DFT results

r2SCANh run on Ni9O14 in P-1 finished: calculated least direct gap = 1.70 eV, density = 5.99 g/cm³, energy above competing phases = 76 meV/atom
hybrid DFT (HSE06) run on rock-salt MgSe in Fm-3m finished: calculated least direct gap = 3.55 eV, calculated band gap with spin-orbit coupling = 2.51 eV; vs experiment: MgSe (zinc blende, F-43m): band gap 4.05 eV (300 K); MgSe (zincblende, F-43m): band gap 4.0 eV
r2SCAN+rVV10 run on GeAs2O7 in Pnn2 finished: calculated least direct gap = 3.49 eV
hybrid DFT (HSE06) run on GdHg15Be4AsSe19 in P1 finished: calculated least direct gap = 0.91 eV
hybrid DFT (HSE06) run on KSn2I4Cl in Cmcm finished: calculated least direct gap = 1.92 eV
hybrid DFT (HSE06) run on RbKNaGaCl6 in P21 finished: calculated least direct gap = 5.19 eV, calculated band gap with spin-orbit coupling = 5.10 eV
hybrid DFT (HSE06) run on La2Pd2S5 in P42/m finished: calculated least direct gap = 2.08 eV
hybrid DFT (HSE06) run on Sm2(O2)(SeO3)2·2H2O in P21/c (remark: 4f levels left out) finished: calculated least direct gap = 4.84 eV, calculated band gap with spin-orbit coupling = 4.75 eV